First-principles data

Crystal; Symmetry; System; Functional; Remark; Result
bare monoclinic-phase ZrO2 (-111) substrate; -; "surface Zr atom (bonded to 5 O, and to C of the adsorbate; 0.9 Å below the adsorbate-free surface's top heavy atom) beside the adsorbed product of the step ZnEt* → Zn* + Et* (earlier: ZnEt2 dissociates at its bond to Et), surface coverage 0.75 nm⁻²"; r²SCAN on r²SCAN+rVV10 geometries; the product may have lower forms; "Bader charge on Zr in the ground state 2.59 e; Bader charge of Zr with the core hole (hole charge included) 2.61 e"
an extra Zr atom in amorphous Si3N4; -; charge +3, mean over cells' lowest sites; r2SCAN; "a learned potential made the glass; the guest binds to a flaw of the glass in some cells"; "q_Bader(Zr) 2.03 e; net magnetic moment (spin) 1 Bohr magnetons"
beta-gallium oxide; C2/m, monoclinic; Be_Ga–Zr_Ga center, charge 0, on the Ga site with 4 O at 1.84 to 1.87 Å and the Ga site with 6 O at 1.94 to 2.08 Å, atom: Zr with 6 O at 1.97 to 2.30 Å, part of the defect; r2SCAN; -; ground-state Bader charge of Zr 2.65 e
Zr adatom on freestanding h-BN (monolayer) with a Stone-Wales bond-rotation defect; -; adatom arriving from the upper side, at its relaxed position; r²SCAN+rVV10; the atom heals the defect; "q_Bader(Zr) 0.92 e; Hirshfeld spin population of Zr, N↑ − N↓ 1.70 Bohr magnetons; net magnetic moment (spin) 2 Bohr magnetons; shortest Zr-N distance 2.31 Å; shortest Zr-B distance 2.32 Å"
p(2×2) asymmetric-dimer reconstruction of clean Ge(100); -; "Zr atom (in C6H18N3Zr; bonded to 3 N, and to 2 Ge of the surface) of the adsorbed product of the step Zr(NMe2)4 → Zr(NMe2)3* + NMe2*, surface coverage 0.78 nm⁻²"; r²SCAN on r²SCAN+rVV10 geometries; the product may have lower forms; Bader charge on Zr in the ground state 2.11 e
a-Al2O3 functionalized with OH at 7.2 groups/nm²; -; Zr atom (bonded to 4 N, and to O of the surface) of intact adsorbed Zr(NEtMe)4, surface coverage 0.45 nm⁻²; r²SCAN on r²SCAN+rVV10 geometries; "one small patch, and a learned potential made the glass; the surface is metastable, as it has a lower form; at best metastable, as a reacted form is lower; a bond of the surface opens"; "Bader charge on Zr in the ground state 2.37 e; Bader charge of Zr with the core hole (hole charge included) 2.27 e; screening electrons gained by the adsorbate with the core hole (Bader count, which overstates charge transfer) 0.12"
one Zr atom on free-standing monolayer 1H-TaS2 with O in place of one S of the upper face; -; where it lands from above; rev-vdW-DF2; -; "q_Bader(Zr) 1.64 e; Hirshfeld spin population of Zr, N↑ − N↓ 0.00 Bohr magnetons; net magnetic moment (spin) 0.0 Bohr magnetons; shortest Zr-O distance 1.99 Å; shortest Zr-S distance 2.39 Å; shortest Zr-Ta distance 2.92 Å"